| compound | space group | case | theory | remark | result |
|---|---|---|---|---|---|
| Fe8Co5Pd3 | No. 35 | +3% equibiaxial strain in (001), other strain components zero | GGA-PBE | - | magnetic moment 2.06 Bohr magnetons per atom |
| MoSSe | P-6m2 | P-6m2 order with 5% unlike pairs | PET-OMAD-S+D3(BJ) (machine-learned potential) | - | E − E(P-6m2 order, 30% unlike pairs) 2.584 meV per atom |
| titanium orthosilicate | No. 69 | - | r2SCAN+rVV10 | doubtful: it includes the strain energy of another functional's geometry | heat of formation -3.09 eV atom⁻¹ |
| Mo3Fe3B | No. 227 | - | GGA-PBE | - | computed k-mesh bandgap (can be wider than the actual bandgap, values under 0.1 eV given as 0) 0.00 eV |
| NaCuH2S2 | No. 49 | +1% equibiaxial strain in (010), other strain components zero | PET-OMat-S+D3(BJ) (machine-learned potential) | doubtful: it relaxed to a cell whose proportions differ from the given one's by over 8% | energy relative to the unstrained structure 0.610 meV per atom; direction-averaged in-plane stress σ_ip (positive for tension) 0.623 GPa |
| WSiC2 | No. 186 | - | MACE-MPA-0 (machine-learned potential) | - | volume 11.7 Å3/atom |
| L10 NiZn | - | - | GGA-PBE | - | lowest zone-center optical phonon frequency (negative if imaginary) 207.0 1/cm |
| TaCrN2 | No. 187 | - | PET-OMat-S (machine-learned potential) | not the ground state; without LO-TO splitting | highest Γ-point phonon frequency 664 1/cm |
| Sr2In2SnPb | No. 156 | - | GGA-PBE | - | density of states within about 0.2 eV of the Fermi energy 0.304 states/eV per atom |
| TiRu2Al | No. 225 | using the TiNi2Al cell parameters | r²SCAN | - | elastic stiffness constant C44 137.6 GPa; VRH Poisson's ratio 0.329; longitudinal acoustic velocity (polycrystalline average) 7.628 km s⁻¹; aggregate shear-wave velocity V_S 3.850 km s⁻¹; Θ_D (elastic) 553.8 K |
| B2 RhAl | Pm-3m | - | GGA-PBE | - | density of states within about 0.2 eV of the Fermi energy 0.286 states/eV per atom; Fermi-surface average of v_F 5.455 10⁵ m/s |
| Sn4S2SeTe | Pm | -0.5% biaxial strain in the (100) plane | DFT-LDA | - | electron effective mass 0.22 m₀ |